Simulation summary

NaAcS2 (space group #166) by HSEsol → computed E_gap 3.56 eV